Computed values

compound, space group, case, theory, remark, result
MnCu4Te4(112) surface, I-42m, -, RPBE, -, H adsorption energy (RPBE) 0.21 eV
AlNi4Gd, Cmmm, -, r²SCAN, -, maximum magnetic moment on an individual atom 7.04 μB; saturation magnetic polarisation Js 0.99 T; Fermi-level spin polarization magnitude 22 %; energy of the lowest non-ferromagnetic order relative to the ferromagnetic state 6 meV per magnetic atom
Al3Cu7La2, P2/m, -, r²SCAN, -, mean atomic volume 17 Å^3/atom
Sc17B36Te, R-3m, -, r²SCAN, -, bulk modulus K 190 GPa
IrSbSe4, C2/m, -, r2SCAN+rVV10, -, ΔHf -0.2 eV per atom
In2Au5Pd5(20-1) surface, C2/m, -, r²SCAN, -, vacuum work function 4.5 eV
LaGeS3(011) surface, P21/c, -, r2SCAN+rVV10, -, surface energy per unit area 0.6 J/m²
C36 MgNi2, P63/mmc, (10-10) surface, r²SCAN, "on (10−10), next to Mg and Ni, at a higher saddle than the lowest, with the bond at 1.76 Å", ETS for CO2 dissociation in r2SCAN -1.15 eV
W12CrSc7O48, P1, -, r²SCAN, -, mean atomic volume 18 Å^3/atom
dilead molybdate (Pb2MoO5), C2/m, (001)-oriented surface, r2SCAN+rVV10, -, surface energy per unit area 0.5 J/m²
Ir8TiNi7La16O48, P-1, -, r2SCAN+U, -, ΔHf -2.6 eV per atom
MgLu2S4, Fd-3m, -, HSE06, -, calculated bandgap 2.9 eV